First-principles data

Within hybrid DFT (HSE06), the sodium platinum aluminum oxide NaPtAlO4 (space group Imma, #74) is found to have a computed E_gap of 1.93 eV.
the copper tantalum fluoride CuTaF6 (space group R-3, #148) was studied in r²SCAN+rVV10, where its magnetic moment equals 0.00 μ_B/atom.
TaMo2O6 (space group P42/mnm) was studied in DFT (r2SCAN), where its modulus of elasticity in shear equals 96 GPa and its Young's modulus equals 253 GPa.
Within DFT (r2SCAN), the potassium lithium copper arsenide KLi2Cu3As2 (space group R-3m, #166) is found to have a magnetic moment of 0.00 μ_B/atom.
The (001) face of Ce-Ni-Zn compound CeNi6Zn6 (space group Immm, #71) (no spin) was studied in DFT (r2SCAN), where its surface energy γ equals 1.57 J/m2.
the neodymium nickel carbide NdNiC2 (space group Amm2, #38) was studied in DFT (r2SCAN), where its D_calc equals 7.12 g/cc, its ΔE vs. competing phases equals -66 meV per atom and its total density of states (TDOS) at EF equals 0.38 per eV per atom.
Within DFT (r2SCAN), the Pr-Os compound PrOs (space group Pnma, #62) is found to have a D_calc of 10.61 g/cc, a ΔE vs. competing phases of 33 meV per atom and a total density of states (TDOS) at EF of 0.61 per eV per atom.
Within r²SCAN+rVV10, Cs2TeS4 (111) (space group C2/m, #12) is found to have a surface energy γ of 0.35 J/m2.